## tetragonal Sr2Au4AgSn3 (P-4m2)
r2SCAN results
density of states within about 0.2 eV of the Fermi level: 0.340 states/eV per atom

## infinite-layer LaNiO2, under an applied pressure of 15 GPa
vdW-DF-cx results
density of states within about 0.2 eV of the Fermi level: 0.310 states/eV per atom
mean Fermi velocity: 4.897 10⁵ m/s
largest spin moment on one atom: 0.001 μB

## cubic CrRu3 (Pm-3m), uniaxially strained by +2.4% along [001], zero transverse strain
vdW-DF-cx results
density of states within about 0.2 eV of the Fermi level: 1.108 states/eV per atom
mean Fermi velocity: 4.250 10⁵ m/s
energy relative to the unstrained cell: 11.51 meV/atom
uniaxial stress, positive in tension: 10.60 GPa

## LaCuAg3Si2 (Amm2), -1.5% biaxial strain in the (001) plane
r2SCAN results
density of states within about 0.2 eV of the Fermi level: 0.316 states/eV per atom
mean in-plane stress, positive in tension: -1.923 GPa

## trigonal TiPt2SSe5 (P3m1), (0001)-plane biaxial strain: +1%
r²SCAN+D3(BJ) results
density of states within about 0.2 eV of the Fermi level: 0.155 states/eV per atom
energy relative to the unstrained cell: 2.140 meV/atom
mean in-plane stress, positive in tension: 1.611 GPa

## tetragonal CoCuAl (I4mm), +1.5% [100] uniaxial strain
LDA results
density of states within about 0.2 eV of the Fermi level: 0.484 states/eV per atom
mean Fermi velocity: 3.877 10⁵ m/s

## tetragonal SrAu5Zn (I-4m2), under an applied pressure of 5 GPa
r2SCAN results
remark: doubtful
density of states within about 0.2 eV of the Fermi level: 0.363 states/eV per atom

## rhombohedral VMoBr6 (R-3)
MVS results
density of states within about 0.2 eV of the Fermi level: 0.451 states/eV per atom
spin polarisation near the Fermi level: 100 %
largest spin moment on one atom: 2.488 μB

## Y4AlS3 (I4/mmm), on the lattice of Y4InS3
r²SCAN+SOC results
density of states within about 0.2 eV of the Fermi level: 0.254 states/eV per atom

## ZrCoNiZn (F222)
AM05 results
density of states within about 0.2 eV of the Fermi level: 0.666 states/eV per atom
mean Fermi velocity: 3.173 10⁵ m/s

## hcp Co (P63/mmc), -2.4% uniaxial strain along [1-100]
HSE06 results
density of states within about 0.2 eV of the Fermi level: 0.532 states/eV per atom
spin polarisation near the Fermi level: -63.67 %
largest spin moment on one atom: 2.047 μB
experiment: unstrained Co (P63/mmc): ordered moment 1.72 μB (for Co, 0 K, neutron diffraction)

## cubic Ca8Rh (Fm-3m)
HSE06 results
remark: doubtful
density of states within about 0.2 eV of the Fermi level: 0.608 states/eV per atom